Calculated properties

interstitial O₂ in amorphous InGaZnO_x (In:Ga:Zn = 3:1:1), site: beside a void, species at charge 0: triplet O₂, metal bonds: In at 2.59 Å for one O and none for the other, Fermi level: CBM, reference: O₂ gas by r²SCAN (remark: a learned potential made the glass; not checked against measurements, and a related check on crystals missed; without dispersion; one site in one model) -> defect formation energy, q = 0 0.72 eV